DFT results

r²SCAN predicts that Ag transport along the Σ7 symmetric tilt grain boundary of fcc Rh (boundary plane (321), tilt axis [-111]) (remark: this method missed its lab check) has a vacancy-mediated migration barrier of substitutional Ag on Rh sites along [-111], as an Ag–vacancy pair of 1.27 eV and a vacancy-mediated migration barrier of substitutional Ag on Rh sites along [1-45], as an Ag–vacancy pair of 1.56 eV.